When the reaction O-H* + WF6 → O-WF5* + HF (first ligand exchange) on β-Si3N4(0001) surface with 6.0 OH/nm² and 6.0 NH/nm² (periodic cell with a 1.50 nm² cross section) is calculated with r2SCAN+rVV10, the vibrational zero-point contribution to the saddle-point energy relative to the reactants at infinite separation is -0.06 eV and the ZPE contribution to ΔE_rxn (separated products relative to separated reactants) is -0.09 eV. We ran r2SCAN+rVV10 on the reaction Si-N + HBr → Si-Br + H-N of one molecule with one Si-N bond in amorphous phase of Si4O5N2 (for one 1.75 Å bond between the attacked Si (bound to 2 O, 2 N) and the leaving N (bound to 3 Si, at 115° and 129° to the bond), selected for a low-energy transition state) (remark: a learned potential made the glass; the attacked bond doesn't fully break) and found that its zero-point energy correction to the transition-state energy relative to the free gas and the empty glass is -0.01 eV and its ZPVE contribution to the reaction energy ΔE_r (w.r.t. the gas-phase reactant and guest-free glass) is 0.16 eV.